Simulation summary

Formula, System, Functional, Remark, Quadrupole coupling C_Q of ⁷¹Ga [MHz]
amorphous InGaZnO4, "Ga atom (bonded to 4 O; 3.71 Å from the defect) at an O vacancy (charge +2; the missing O was bonded to 2 In, 1 Ga and 1 Zn; nearest metals Zn at 2.5 Å, In at 2.5 Å, Ga at 2.7 Å, In at 2.8 Å and Zn at 3.1 Å)", HSE06 on r2SCAN geometries, such values missed their lab check; a learned potential made the glass, 21.8